r2SCAN+SOC run on TiWCoPt (Pmmm), Ta substituting for Ti, 1 in 8 finished: D(E) averaged from about 0.4 eV below to about 0.4 eV above EF = 0.778 states/eV per atom
HSE06 run on Sc3CoAl3Sn2 (P-62m), (10-10) surface, 6.0 Å film finished: computed energy band gap = 0.00 eV
HSE06 run on AlGa2In2N5 (I-4m2) finished: computed maximum bandgap in the neighbourhood of the Fermi energy = 1.973 eV, computed occupied-unoccupied gap = 1.973 eV
r2SCAN run on U2Pd2In (P4/mbm), (100) surface, 3.7 Å film finished: D(E) averaged from about 0.2 eV below to about 0.2 eV above EF = 1.314 states/eV per atom, spin polarization near EF = 30.19 %, maximum local spin moment = 2.789 Bohr magnetons
r2SCAN+D3(BJ) run on PtSe2TaTe2 (Pm), nanosheet, 1-layer finished: E_f = -0.37 eV per atom
r2SCAN run on Ge2Ni3PtSi2 (P4mm) finished: volume per atom = 13.0 Å³ per atom
HSE06 run on Rh2NiAl (Fm-3m), (110) surface, 8.3 Å film finished: workfunction = 4.67 eV
MS-PBEl run on AsGeLa2Ni2 (P-6m2), In(Ge) center, substitution level 1/4 finished: D(E) averaged from about 0.4 eV below to about 0.4 eV above EF = 0.715 states/eV per atom
LDA run on CuZnGaSe3 (Cm), (010) surface, 4.0 Å film (remark: doubtful: it includes the strain energy of another functional's geometry) finished: surface energy γ = 0.49 J m-2
PBEsol run on Ga3MgNi4 (R-3m), Si(Ga) center (8-fold site), substitution level 1/12 finished: D(E) averaged from about 0.4 eV below to about 0.4 eV above EF = 0.458 states/eV per atom
r2SCAN run on As3S4Sc8Se (R-3m) finished: D(E) averaged from about 0.4 eV below to about 0.4 eV above EF = 0.416 states/eV per atom
PBEsol run on GeHf2O8Si (I-4m2) finished: electron effective mass = 0.55 m₀
HSE06 run on InLa2ScSe6 (Pm) (remark: doubtful: the cell and its end members may not have kept one structure) finished: energy of mixing ΔE_mix (reference states: ScLaSe3 and InLaSe3, both in space group P21/m) = 27.09 meV atom⁻¹
HSE12s run on Au3Co2Hf3(10-10) surface (P-62m), 18.0 Å thin film finished: D(E) averaged from about 0.2 eV below to about 0.2 eV above EF = 0.392 states/eV per atom
SevenNet-l3i5 (machine-learned potential) run on AgAuNa2Pb2Se4 (P-1) finished: volume per atom = 28.7 Å³ per atom
PBEsol run on RuCuAl4, (100) film, about 12 Å thick, with Ga for the outermost Al finished: workfunction = 4.33 eV
r2SCAN run on S2SeZn3(11-20) surface (P3m1), 7.7 Å thin film finished: nearest-neighbor distance averaged over all atoms = 2.297 Å, distance between the top and bottom atomic planes of the slab = 6.435 Å, closest atom–atom distance = 2.256 Å
HSE06 run on AsGa4PSb2 (Pmm2), neutral As(Ga) center (next to 2 P and 2 Sb), 32-atom cell, chemical potentials of the pure elements (remark: doubtful: it includes the strain energy of another functional's geometry) finished: ΔEf = 1.74 eV
HSE06 run on NiRhY4(010) surface (C2/c), 13.1 Å thin film finished: workfunction = 2.88 eV
r2SCAN run on Ge5Sn (C2221) finished: unit-cell parameter a = 5.840 Å, lattice parameter b = 17.44 Å, c = 5.830 Å
r2SCAN run on Cu3Mg4Rh (P4/mmm), Au(Rh) center, substitution level 1/4 finished: D(E) averaged from about 0.4 eV below to about 0.4 eV above EF = 0.344 states/eV per atom
PBEsol+DMFT run on Ti4CSb2 (I4/mmm) finished: long-time d-shell moment in the paramagnet (maximum over sites) = 0.332 Bohr magnetons, maximum equal-time d-shell moment = 1.683 Bohr magnetons, mass enhancement factor = 1.295
r2SCAN+rVV10 run on CrIr3 (Pmmn), neutral V(Ir) center (site 1 of 2), supercell of 32 atoms finished: D(E) averaged from about 0.4 eV below to about 0.4 eV above EF = 0.781 states/eV per atom, spin polarization near EF = 21.22 %, cell spin magnetic moment = 6.53 Bohr magnetons, maximum local spin moment = 1.970 Bohr magnetons
HSE06 run on MnNiPd (P-6m2) finished: volume per atom = 14.1 Å³ per atom
PBEsol run on Al4As2PSb(100) surface (I-42m), 8.6 Å thin film finished: computed energy band gap = 0.00 eV
HSE06 run on AgBaSn(100) surface (P4/nmm), 4.9 Å thin film (remark: doubtful: it includes the strain energy of another functional's geometry) finished: surface energy γ = 0.53 J m-2
r2SCAN run on RuSiY (P4/nmm), neutral Y(Ru) center, supercell of 24 atoms finished: D(E) averaged from about 0.4 eV below to about 0.4 eV above EF = 0.625 states/eV per atom
HSE06 run on SbTaTi(001) surface (I4/mmm), 14.3 Å thin film (remark: doubtful: it includes the strain energy of another functional's geometry) finished: surface energy γ = 0.86 J m-2
optB86b-vdW run on A15 W, Sn(W) center (14-fold site), substitution level 1/32 (remark: doubtful: it includes the strain energy of another functional's geometry) finished: substitution energy E_sub = 1.77 eV
SCAN+rVV10 run on PbSSe2Sn2 (I4/mmm), neutral V(S) center, 30-atom cell, chemical potentials of the pure elements (remark: doubtful: it includes the strain energy of another functional's geometry) finished: ΔEf = 2.46 eV
GW (G₀W₀@r2SCAN) run on Na2HfI6 (R-3) finished: computed smallest direct gap = 4.090 eV
r2SCAN run on AlCuGaTi6 (P-6) finished: E_f = -0.26 eV per atom